r²SCAN-D4 run on Ti center in an STF zeosil containing 4 Ge finished: host–guest binding energy for CH3CN = 70.6 kJ mol⁻¹, mass density (ρ) = 2.07 g cm⁻³, limiting pore aperture = 4.6 Å